First-principles data

Task: estimate the transition-state theory on HSE06-D3(BJ)//r2SCAN+rVV10 with a ωB97M-V cluster correction result for the etch step (*CH2)SiF3 + HCl(g) → *CH3 + SiClF3(g) (HCl breaking the last Si-C back bond) on low-cristobalite SiO₂(101) carrying 4.9 single silanol (≡Si–OH) sites per nm² (1.63 nm² cell) (remark: r2SCAN+rVV10 missed its lab check on barriers).
Answer: log10 of the rate of passage through the TS in s⁻¹ per free site from the gas-phase reactant at 1 Torr and 25 °C -29.3, log10 of the rate of passage through the TS in s⁻¹ per free site from the gas-phase reactant at 1 Torr and 250 °C -15.9, log10 of the rate of passage through the TS in s⁻¹ per free site from the gas-phase reactant at 1 Torr and 600 °C -8.6, log10 of the rate constant in s⁻¹ for reaction from the adsorbed state at 25 °C -26.7, log10 of the rate constant in s⁻¹ for reaction from the adsorbed state at 250 °C -10.2 and log10 of the rate constant in s⁻¹ for reaction from the adsorbed state at 600 °C -1.5

Task: estimate the transition-state theory on rev-vdW-DF2//r2SCAN+rVV10 result for the etch step (*Ge)2(*GeI)GeI + HF(g) → (*Ge)2(*GeI)GeF + HI(g) (HF replacing I) on dimer-reconstructed Ge(100)-(2×1) surface with each dimer atom capped by one I (1.28 nm² cell) (remark: r2SCAN+rVV10 missed its lab check on barriers).
Answer: lg(r/s⁻¹) per free surface site at 25 °C, starting from the gas at a pressure of 1 Torr -10.5, lg(r/s⁻¹) per free surface site at 250 °C, starting from the gas at a pressure of 1 Torr -4.7, lg(r/s⁻¹) per free surface site at 600 °C, starting from the gas at a pressure of 1 Torr -1.5 and log10 of the rate constant (s⁻¹) from the adsorbed state at 25 °C -4.3

Q: What does transition-state theory on RPBE//r2SCAN+rVV10 give for the reaction SiH3Cl(g) → SiH2Cl* + H* (dissociative adsorption) at neighbouring atoms of two dimers in one row (bare Si and bare Si) on otherwise H-covered Si(001)-2×1 (2.36 nm² cell) (remark: r2SCAN+rVV10 missed its lab check on barriers; a barrierless path may exist)?
A: The log rate (base 10, s⁻¹ per free site) with the gas at 1 Torr as the initial state, at 400 °C is 1.6, the log rate (base 10, s⁻¹ per free site) with the gas at 1 Torr as the initial state, at 600 °C is 1.9, the log rate (base 10, s⁻¹ per free site) with the gas at 1 Torr as the initial state, at 800 °C is 2.1 and the log rate (base 10, s⁻¹ per free site) with the gas at 1 Torr as the initial state, at 1000 °C is 2.3.